Calculated properties

Crystal & Symmetry & Method & Compression modulus [GPa] \\
\hline
Ba2AsI & R-3m, rhombohedral & r²SCAN+rVV10 & 28 \\
LaCoNiAs2 & P4/nmm, tetragonal & r2SCAN & 130 \\
CuCrTe2 & R3m, rhombohedral & r2SCAN & 65 \\
ScZr3 & P6_3/mmc, hexagonal & r2SCAN & 85 \\
Sr3Hg2 & P4/mbm, tetragonal & r2SCAN & 26 \\
K3GaS3 & P2_1/c, monoclinic & r2SCAN & 23 \\
Cu3PSe2S2 & Pmn2_1, orthorhombic & r2SCAN & 79 \\
NH4Cu(HSeO3)2Cl & Pnma, orthorhombic & r²SCAN+U & 35 \\